First-principles data

Q: What does DFT-PBEsol give for TaGe (F4̄3m)?
A: The energy of formation is 1.11 eV per atom.